According to r2SCAN+rVV10, tetragonal HfPdCu (space group P4/nmm) has a density of states within about 0.4 eV of the Fermi energy of 0.310 states/eV per atom.

At the DFT (r2SCAN) level, orthorhombic Sc₄ZrTi₆Mn₅P₈ (space group Cmm2) (remark: doubtful) shows a density of states within about 0.4 eV of the Fermi energy of 0.554 states/eV per atom, a spin polarisation near the Fermi level of 13.48 %, a maximum local spin moment of 3.878 Bohr magnetons and an excess enthalpy over a mechanical mixture of Pmm2 Sc₂Zr₃Ti₃P₄ and Pmm2 Sc₂Ti₃Mn₃P₄ of -32.13 meV atom⁻¹.

According to DFT-PBEsol, a Ge-for-Al substitution (Ge_Al) (next to 4 Pt) in tetragonal Pt₂CuAl₃ (space group P-4m2) (1 out of 12) has a density of states within about 0.4 eV of the Fermi energy of 0.391 states/eV per atom.

According to r2SCAN+D3(BJ), 1T-PtSe2 (space group P-3m1) (remark: doubtful: the average over energy may be far from the value at the Fermi level itself, and can even change the other way) has a density of states within about 0.4 eV of the Fermi energy of 0.202 states/eV per atom.

According to r2SCAN+SOC, W substituting for Nb in Nb4BSi (space group P4/mcc) (1 in 16) (remark: doubtful: the cells may differ in a second way, such as a distortion that only some of them made, so their differences needn't come from the stated change) has a density of states within about 0.4 eV of the Fermi energy of 0.460 states/eV per atom.

According to HSEsol, a Ni-for-Rh substitution (Ni_Rh) in hexagonal Mg₄IrRhSn₂ (space group P-6m2) (1 out of 4) has a density of states within about 0.4 eV of the Fermi energy of 0.255 states/eV per atom.

At the MS2 level, orthorhombic RuNiAl₁₂ (space group Amm2) shows a density of states within about 0.4 eV of the Fermi energy of 0.395 states/eV per atom.

At the DFT (r2SCAN) level, a neutral missing Nb atom (V_Nb) in rhombohedral Hf₂TaNbC₄ (space group R-3m) (simulation box of 32 atoms) shows a density of states within about 0.4 eV of the Fermi energy of 0.232 states/eV per atom.

According to DFT (r2SCAN), a neutral missing Ga atom (V_Ga) in trigonal Y₃Zn₂Ga (space group P-3m1) (simulation box of 36 atoms) has a density of states within about 0.4 eV of the Fermi energy of 0.724 states/eV per atom.

According to DFT (r2SCAN), tetragonal Ca₂PtZn₃Ga₄ (space group P-4m2) (remark: doubtful) has a density of states within about 0.4 eV of the Fermi energy of 0.363 states/eV per atom.

At the DFT-PBEsol level, a Sn-for-Al substitution (Sn_Al) in tetragonal Pd₂Au₂Al (space group I4/mmm) (1 out of 5) shows a density of states within about 0.4 eV of the Fermi energy of 0.320 states/eV per atom.

According to GFN1-xTB (tight binding), Y substituting for Ti in Ti3Se4 (space group P63/m) (1 in 12) has a density of states within about 0.4 eV of the Fermi energy of 2.725 states/eV per atom.

According to DFT (r2SCAN), Ca2Rh4NiB4 (space group Fmmm) has a density of states within about 0.4 eV of the Fermi energy of 0.171 states/eV per atom.

According to DFT-PBEsol, neutral O at an interstitial site (Oᵢ) in cubic MgRh₂Al (space group Fm-3m) (simulation box of 32 atoms) has a density of states within about 0.4 eV of the Fermi energy of 0.294 states/eV per atom.

At the DFT (LDA) level, a Cd-for-In substitution (Cd_In) in trigonal Mg₂Y₃In (space group P-3m1) (25% Cd-doped) shows a density of states within about 0.4 eV of the Fermi energy of 0.912 states/eV per atom.

At the vdW-DF2 level, a neutral missing Mo atom (V_Mo) in rhombohedral ScMo₂Fe₉ (space group R-3m) (simulation box of 36 atoms) shows a density of states within about 0.4 eV of the Fermi energy of 1.294 states/eV per atom, a spin polarisation near the Fermi level of -1.77 %, a net spin magnetisation per cell of 29.2 Bohr magnetons and a maximum local spin moment of 1.613 Bohr magnetons.